interfacial Ti in the Ir(111)/Si3N4(0001) coincidence interface (beta polymorph of Si3N4) (one solute atom per 1.60 nm², matched at 25:3 surface cells, rotated by 30°, Si3N4 strained by 3.2% and 3.2%) was studied in RPBE (remark: the same calculation in r2SCAN missed its lab check; an idealized interface, with no sites tried inside the Si3N4; the fracture surfaces are metastable; includes a transfer of charge that parted faces wouldn't have), where its Δ(2γ_int) per solute atom in the Rice-Wang model, solute on the Si3N4 fracture surface (negative = embrittling) equals 2.52 eV. Be_i at the 90° As-core Shockley partial in AsB [No. 216] (Burgers vector 1/6⟨112⟩, line along ⟨110⟩, glide plane (111), core structure: glide set, with the double-period reconstruction, one defect per 13.5 Å of line) was studied in HSE06 on r2SCAN geometries (remark: the same calculation in r2SCAN missed its lab check in Si; the core shifts or is rebuilt, so it depends on the defects' spacing; includes the potential of a charged line, which depends on the cell), where its binding energy to the dislocation (positive = attractive) at a Fermi level 0.13 eV above the VBM equals 0.89 eV and its binding energy to the dislocation (positive = attractive) at a Fermi level 0.89 eV above the VBM equals 3.93 eV. Within hybrid DFT (HSE06), the Ge–S complex (Ge_Si–S_O) in α-quartz O2Si [No. 154] (charge +1, spin 1/2, about C1 symmetry, nucleus: O with 2 Si at 1.58 to 1.63 Å, 3.0 Å from the atom with the most spin) is found to have a ¹⁷O principal hyperfine coupling constant (smallest in magnitude) of 3.06 MHz, an intermediate-magnitude principal value of the ¹⁷O hyperfine tensor of 3.21 MHz, a ¹⁷O principal hyperfine coupling constant (largest in magnitude) of -13.8 MHz and a core contribution to the ¹⁷O Fermi contact term of 4.51 MHz. Within DFT (r2SCAN), an added Mo atom in a-TiSi2O6 (charge +3, mean over cells' lowest sites) (remark: this method missed its lab check; a learned potential made the glass) is found to have a dNN of Mo of 1.99 Å. One impact of a neutral 75 eV Ar atom on pristine ruthenium (0001) surface (incident along the normal, aimed at a point 0.1 Å from the highest Ru atom, on a line that passes 0.10 Å from Ru at the top and 1.48 Å from Ru 2.0 Å below the top, slab at 0 K) was studied in r2SCAN+rVV10 on r2SCAN geometries (remark: not checked against measurements; not converged with the k-mesh; one trajectory, not a mean), where its permanent energy change of the relaxed substrate and any sputtered or scattered species at rest, referenced to the unbombarded substrate and free projectile equals 6.21 eV. Within DFT (r2SCAN), an O atom (bonded to 3 In; 2.76 Å from the defect) at interstitial H (charge -1; as H on metal; nearest metals In at 1.7 Å, In at 2.7 Å, In at 2.9 Å, In at 3.3 Å and In at 3.4 Å) in amorphous In-Ga oxide (In:Ga = 2:1) (remark: not checked against measurements; a learned potential made the glass; usually not the lowest form at this charge; includes a lasting rearrangement of the glass; without the cell's charged background, about 0.2 eV higher per unit of positive charge; with the core hole its sign may differ) is found to have an initial-state ΔBE(O 1s) vs. the O mean in the defect-free film of -0.16 eV and an initial-state chemical shift of the O 1s XPS binding energy from the same atom's defect-free value of 0.06 eV. The Al–Y complex (Al_La–Y_La) in hexagonal La2O3 [No. 164] (charge -1, spin 1/2, about Cs symmetry, nucleus: O with 1 Y at 2.20 Å and 3 La at 2.34 to 2.43 Å, 2.2 Å from the atom with the most spin, mean of 2 alike) was studied in hybrid DFT (HSE06), where its a_iso(¹⁷O) equals -3.52 MHz, its anisotropic ¹⁷O hyperfine coupling constant b (A∥ = a + 2b) equals -4.29 MHz, its e²qQ/h for ¹⁷O equals 0.79 MHz, its quadrupolar asymmetry parameter ηQ equals 0.38, its spin density integrated over the atom's Voronoi cell equals 0.072 electrons and its integrated p spin density inside the atomic PAW sphere equals 0.017 electrons. N on Si's site next to Se on Si's site in diamond cubic Si [Fd-3m] (charge 0, spin 1/2, about C3v symmetry, nucleus: Si with 4 Si at 2.35 to 2.37 Å, 3.75 Å from the atom with the most spin, mean of 6 alike) was studied in DD-PBE0 on HSE06 geometries (remark: the cell is far too small for this state; sensitive to the k-mesh), where its spin density integrated over the atom's Voronoi cell equals 0.010 electrons.